DFT results

Cu2CoNi in Fm-3m, no. 225, at a pressure of 6 GPa; GGA-PBEsol; volume 11 Å³/atom
SnPb3C2Ge2 in Pmm2, no. 25; r2SCAN+rVV10; density of states within about 0.2 eV of the Fermi level 0.246 states/eV per atom
Ba2Sb2O5 in P21/c, no. 14, +2% equibiaxial strain in (001); PBEsol+D3(BJ); mean electron effective mass 0.52 m_e
Pd3Ni3In2Sb2 in Pmm2, no. 25; DFT-LDA; density of states within about 0.2 eV of the Fermi level 0.510 states/eV per atom